{"formula": "intergranular diffusion of Al_i along the (112)[1-10] symmetric tilt CSL boundary (Σ = 3) in the CsCl-type phase of NiAl", "xc": "RPBE", "remark": "not checked against measurements; a path might leave an antisite behind; the defect's lowest form includes an antisite, and might come apart", "excess migration barrier over bulk for the easiest direction [eV]": 0.54, "migration barrier in the easiest direction minus the bulk's, plus the segregation energy [eV]": -0.75}
{"formula": "diffusion of the Al interstitial or interstitialcy along the Σ5 (001) twist grain boundary in diamond-cubic Si", "case": "charge +1", "xc": "DFT-PBEsol", "remark": "not checked against measurements; no finite-size charge correction; not relaxed in its magnetic state", "excess migration barrier over bulk for the easiest direction [eV]": 0.13}
{"formula": "Al self-interstitial diffusion along the Σ5(210)[001] symmetric tilt grain boundary of CsCl-type RuAl", "xc": "RPBE", "remark": "not checked against measurements; the defect's lowest form includes an antisite, and might come apart; a path might leave an antisite behind", "excess migration barrier over bulk for the easiest direction [eV]": 0.83, "migration barrier in the easiest direction minus the bulk's, plus the segregation energy [eV]": -2.60}
{"formula": "diffusion of the Al self-interstitial along the Σ5 (310)[001] symmetric tilt grain boundary in θ-CuAl2", "xc": "RPBE", "remark": "not checked against measurements; may depend on the cell's width; the defect's lowest form includes an antisite, and might come apart", "excess migration barrier over bulk for the easiest direction [eV]": 0.15, "migration barrier in the easiest direction minus the bulk's, plus the segregation energy [eV]": -0.72}